formula, symmetry, case, measured, theory, remark, mean electron mass [m_e]
Mg2SnSiAs4, I-4, -, -, rev-vdW-DF2, -, 0.07
rhombohedral Zn2GaAl3O8, R-3m, using the Zn2InAl3O8 cell parameters, -, WC, -, 0.29
Ga4Se3S, P3m1, -1.5% biaxial strain in the (0001) plane, -, rev-vdW-DF2, -, 0.17
rhombohedral Ba4PdO6, R-3c, +0.8% isotropic strain within the (10-10) plane, -, PBE, doubtful, 2.38
h-BN, P63/mmc, -2% uniaxial strain along [11-20], -, GFN1-xTB (tight binding), -, 0.71
cubic Cs3YBr6, Fm-3m, at 3 gigapascals, -, LDA, doubtful: the result may have an error that comes from the set-up or the analysis, 0.55
tetragonal Pb3ZrTi2O9, P4mm, -, -, PBE, -, 0.81
rhombohedral Li3AgCl4, R-3m, -, -, PBEsol, -, 0.56
orthorhombic PbGeSSe, Pmn21, applied [001]–[100] shear of +4.5%, -, RPBE, -, 0.28
cubic ordered AlSb0.75As0.25, P-43m, -, -, PBEsol, -, 0.17
rhombohedral barium titanate, -, "+1.6% [0001] uniaxial strain, lateral dimensions fixed", "unstrained BaTiO3 (phase not stated): electron mass = 10 m_e (smallest effective mass, slightly oxygen-deficient)", PBEsol, doubtful, 1.21
monoclinic La4O3S3, P2/m, at 4.5 gigapascals, -, PBEsol+D3(BJ), -, 0.81
In3B5N8, C2, -, -, BLYP, -, 0.41
trigonal tungsten sulfoselenide, P-3m1, uniaxial strain ∥ [1-100]: +2.4%, -, GFN1-xTB (tight binding), -, 0.55
tetragonal NaScO2, I41/amd, -, -, LDA (VWN), -, 0.73
monoclinic ordered Si2.5Ge0.5N4, Pm, +3% isotropic strain within the (001) plane, -, GLLB-SC, -, 0.40
monoclinic GeSi2O6, C2, +3% isotropic strain within the (001) plane, -, PBEsol, -, 0.54
orthorhombic HfSnZr2O6Se2, Fmm2, -, -, PBEsol, -, 0.38
orthorhombic ordered Ge0.5Si0.5O2, Fmmm, -, -, GLLB-SC, -, 0.59
triclinic AuAlPt2F12, P-1, -, -, PBEsol, doubtful, 3.16
cubic titanium dioxide, Fd-3m, -, "TiO2 (anatase, I41/amd): electron mass = 1 m_e (single crystal)", GFN1-xTB (tight binding), -, 1.75
monoclinic ScGaO3, Cm, -, -, LDA, -, 0.43
monoclinic nickel phosphorus trisulfide, C2/m, +0.5% isotropic strain within the (001) plane, -, r2SCAN, doubtful, 1.79
monoclinic PbSn3O4, Cm, at 2 gigapascals, -, GLLB-SC, -, 0.30